First-principles data

- amorphous Na/Zn-doped SiO<sub>2</sub> (15 cation % Na and 5 cation % Zn): r2SCAN+rVV10 (remark: a learned potential made the glass) vibrational specific heat (harmonic, T = 500 K) 0.956 kJ/(kg K), vibrational specific heat (harmonic, T = 600 K) 1.01 kJ/(kg K)
- a-Si<sub>22.2</sub>Na<sub>15.6</sub>K<sub>6.7</sub>O<sub>55.6</sub>: r2SCAN+rVV10 (remark: a learned potential made the glass; the cells have voids) vibrational specific heat (harmonic, T = 500 K) 0.981 kJ/(kg K), vibrational specific heat (harmonic, T = 600 K) 1.03 kJ/(kg K)
- amorphous Hf-doped Al<sub>2</sub>O<sub>3</sub> (18 cation % Hf): r2SCAN+rVV10 (remark: a learned potential made the glass) vibrational specific heat (harmonic, T = 500 K) 0.684 kJ/(kg K), vibrational specific heat (harmonic, T = 600 K) 0.718 kJ/(kg K)
- a-Si<sub>20.1</sub>B<sub>18.5</sub>O<sub>48.5</sub>N<sub>12.9</sub>: r2SCAN+rVV10 (remark: a learned potential made the glass) vibrational specific heat (harmonic, T = 500 K) 1.07 kJ/(kg K), vibrational specific heat (harmonic, T = 600 K) 1.16 kJ/(kg K)